DFT results

| compound | symmetry | system | functional | remark | result |
|---|---|---|---|---|---|
| ordered Zr0.5Ti0.5Zn2 | F-43m | Li_Zn, 1 in 16 | SOGGA11 | doubtful | net spin moment of the cell 8.284 μB |
| CsRbCd2SbAs | P1 | - | PBEsol | - | density of states within about 0.4 eV of the Fermi level 0.092 states/eV per atom |
| bismuth cobaltite(100) surface | Pnma | 10.9 Å film | HSE12+SOC | - | ionization energy 6.03 eV |
| VCo2Si3 | R3m | - | HISS | - | theoretical band gap 0.00 eV |
| InAl2GaAs2Sb2 | Cm | - | PBEsol+D3(BJ) | doubtful: it includes the strain energy of another functional's geometry | energy of mixing from InAl3As2Sb2 and InGa3As2Sb2 in the Cm structure -7.055 meV/atom |
| Zr3Ti2Sb3 | P6_3/mcm | vanadium-on-titanium substitution, 1 in 8 | MACE-MPA-0 (machine-learned potential) | - | substitution energy 1.01 eV |
| Sr2ZnPAs | Cmc21 | (100) surface, 8.4 Å film | optB88-vdW | - | electron affinity 2.86 eV |
| cubic strontium titanate | - | Mn_Ti, 1 in 8 | PBEsol | - | substitution energy 4.29 eV |
| Al6As5Se | C2/m | - | HSE06 | - | energy of formation -0.37 eV/atom |
| PtNi2Cu3 | Cm | neutral Pt_Cu (site 3 of 3), 36-atom cell | r2SCAN | - | largest spin moment on one atom 0.665 μB |
| La4Ni3O8 | I4/mmm | Ag substituting for Ni (site 1 of 2), 1 in 6 | PBEsol | doubtful: the cells may be in different spin or electronic states, so their differences needn't come from the stated change | largest spin moment on one atom 0.405 μB |
| MoCu | P4/mmm | - | optB86b-vdW | doubtful: it includes the strain energy of another functional's geometry | energy of formation 0.24 eV/atom |
| Mg3HfZr2N6 | C2/m | - | PBEsol | - | energy of formation -1.57 eV/atom |
| Cu3AsS4 | P-43m | P substituting for Cu, 1 in 12 | vdW-DF3-opt2 | - | density of states within about 0.4 eV of the Fermi level 0.349 states/eV per atom |
| Au3Ag7Sn | P3m1 | - | rev-vdW-DF2 | - | density of states within about 0.4 eV of the Fermi level 0.297 states/eV per atom |
| PdZrAs2 | P4/nmm | - | PET-OMAD-S (machine-learned potential) | - | elastic constant C44 55.83 GPa; Poisson's ratio (Hill average) 0.323; longitudinal speed of sound in a polycrystal 4.898 km/s; transverse speed of sound in a polycrystal 2.507 km/s; elastic Debye temperature 324.1 K |
| YbAuIn2(001) surface | Cmcm | 15.0 Å film | r2SCAN | doubtful | density of states within about 0.2 eV of the Fermi level 0.445 states/eV per atom |
| Be2HgZnSe4 | Cm | - | r2SCAN | - | volume 21.4 Å³/atom |
| La3LuCr4C2Si4 | Amm2 | - | PET-OMat-S (machine-learned potential) | - | volume 18.0 Å³/atom |
| La5Cu2Bi | I4/mcm | Sb_Bi, 1 in 4 | r2SCAN+rVV10 | - | substitution energy -0.48 eV |
| CsAu3S2 | P-3m1 | neutral Au_S, 36-atom cell | r2SCAN | - | theoretical widest gap near the Fermi level 1.512 eV; theoretical gap between filled and empty levels 0.000 eV |
| 2H-molybdenum disulfide | P6_3/mmc | La_Mo, 1 in 8 | rVV10 | doubtful | net spin moment of the cell 1.844 μB; largest spin moment on one atom 0.253 μB |
| calcium hexafluorotitanate(100) surface | C2/m | 4.1 Å film | r2SCAN+rVV10 | - | surface energy 0.43 J/m2 |
| V4CrIr5 | P4/mmm | - | PET-OMat-S (machine-learned potential) | - | elastic constant C44 156.6 GPa; Poisson's ratio (Hill average) 0.286; longitudinal speed of sound in a polycrystal 5.303 km/s; transverse speed of sound in a polycrystal 2.902 km/s; elastic Debye temperature 402.0 K |
| BeCN2 | I-4m2 | - | HSE06 | - | energy of formation -0.46 eV/atom |
| WMo3S4Te4 | Cm | - | r2SCAN0 | - | theoretical widest gap near the Fermi level 1.782 eV; theoretical gap between filled and empty levels 1.782 eV |
| Ba3Ag5 | - | (110)-cut slab, about 9 Å thick, with La for the outermost Ba | r2SCAN | - | theoretical band gap 0.00 eV |
| Ti5NbAl6(001) surface | Immm | 11.9 Å film | rev-vdW-DF2 | - | work function 4.22 eV |
| La2ScAg | P4mm | neutral Sc_Ag, 32-atom cell, from the pure elements | PBEsol | - | defect formation energy 0.92 eV |
| BaZn2InSn | - | (100) film, about 9 Å thick (on the ordered crystal's own axes), with Ga for the outermost In | vdW-DF-C09 | - | density of states within about 0.2 eV of the Fermi level 0.364 states/eV per atom |
| Fe9Al8In4 | P1 | - | HSE03 | - | density of states within about 0.4 eV of the Fermi level 0.251 states/eV per atom; spin polarisation near the Fermi level -22.00 %; largest spin moment on one atom 2.778 μB |
| Sr2Pt3GaSi4 | P-4m2 | neutral Ga_Si (site 3 of 3), 30-atom cell, from the pure elements | LDA | doubtful: it includes the strain energy of another functional's geometry | defect formation energy 0.01 eV |